r2SCAN+rVV10 run on amorphous SiO2 of low density, reaction Si-O + H2 → Si-H + H-O of one molecule with one Si-O bond, at one 1.62 Å bond picked as typical, with the attacked Si bonded to 4 O, and the leaving O to 2 Si at an angle of 129° to the bond, with the molecule beside it, before it reacts (remark: the glass is a bond-switching model) finished: leaving-group distance d(Si–O_lg) at the attacked Si = 1.62 Å, distance between the attacked Si and the attacking H of the molecule = 4.30 Å, H–H separation between the attacking and transferring atoms of the molecule = 0.75 Å, distance between the leaving-group oxygen and the transferring hydrogen = 3.21 Å